{"compound": "Ga2Se3", "space_group": "C2221, #20", "method": "an optimally tuned hybrid with spin-orbit coupling", "calculated band gap Eg [eV]": 2.10, "experimental value": "Ga2Se3 (β, Cc): band gap 2.04 eV (77 K, indirect, electroabsorption)"}